First-principles data

Calculations on Cs6MnTe4 (space group P6_3mc) with r²SCAN+rVV10 yield a mean Bader effective charge QB of Cs of 0.74 e, a mean Bader effective charge QB of Mn of 0.93 e and a mean Bader effective charge QB of Te of -1.34 e.
With r²SCAN, we obtain for LiEuSiO4 (space group P2_1/c) a mean Bader effective charge QB of Li of 0.90 e, a mean Bader effective charge QB of Eu of 2.14 e, a mean Bader effective charge QB of Si of 3.30 e and a mean Bader effective charge QB of O of -1.59 e.
With r²SCAN, we obtain for KLiCu2Te2 (space group C2/m) a mean Bader effective charge QB of K of 0.81 e, a mean Bader effective charge QB of Li of 0.87 e, a mean Bader effective charge QB of Cu of 0.15 e and a mean Bader effective charge QB of Te of -0.99 e.
Calculations on LaAu3Si2 (space group C2/m) with r²SCAN yield a mean Bader effective charge QB of La of 1.64 e, a mean Bader effective charge QB of Au of -0.74 e and a mean Bader effective charge QB of Si of 0.29 e.
Calculations on LaYMgZn (space group P4mm) with r²SCAN yield a mean Bader effective charge QB of La of 0.87 e, a mean Bader effective charge QB of Y of 1.24 e, a mean Bader effective charge QB of Mg of -0.52 e and a mean Bader effective charge QB of Zn of -1.59 e.
With r²SCAN, we obtain for YbGaAl (space group P63/mmc) a mean Bader effective charge QB of Yb of 1.27 e, a mean Bader effective charge QB of Ga of -1.88 e and a mean Bader effective charge QB of Al of 0.60 e.
Calculations on MgHfZr2N (space group P4/mmm) with r²SCAN yield a mean Bader effective charge QB of Mg of 1.45 e, a mean Bader effective charge QB of Hf of 0.01 e, a mean Bader effective charge QB of Zr of 0.41 e and a mean Bader effective charge QB of N of -2.27 e.
With r²SCAN, we obtain for Hf2In3 (space group P4/m) a mean Bader effective charge QB of Hf of 0.91 e and a mean Bader effective charge QB of In of -0.61 e.
With r²SCAN, we obtain for Sc6MgNi5 (space group Cmmm) a mean Bader effective charge QB of Sc of 1.42 e, a mean Bader effective charge QB of Mg of 1.20 e and a mean Bader effective charge QB of Ni of -1.94 e.
Calculations on Sr3In3Ga (space group C2/m) with r²SCAN yield a mean Bader effective charge QB of Sr of 1.32 e, a mean Bader effective charge QB of In of -1.04 e and a mean Bader effective charge QB of Ga of -0.83 e.
Calculations on Na4GaCr3O8 (space group R-3m) with r²SCAN+U yield a mean Bader effective charge QB of Na of 0.86 e, a mean Bader effective charge QB of Ga of 1.94 e, a mean Bader effective charge QB of Cr of 1.82 e and a mean Bader effective charge QB of O of -1.36 e.
Calculations on Sc2ZnSe (space group Cmcm) with r²SCAN yield a mean Bader effective charge QB of Sc of 1.53 e, a mean Bader effective charge QB of Zn of -1.52 e and a mean Bader effective charge QB of Se of -1.53 e.